r2SCAN predicts that InAl3O6 (space group P-1) has a net magnetic moment of 0.00 μB/atom. r2SCAN+U gives Li8Mn3Si4O15 (space group Cmc21, #36) a formation energy of -2.62 eV/atom.